Compound; System; Theory; Nonlocal correlation contribution to the adsorption energy (dispersion) [eV]
F2 adsorbed on the clean Pd(111) surface; coverage 0.95 per nm², reacted: split into 2 × F (on Pd), 1 F-F bond opened; r²SCAN+rVV10; -0.19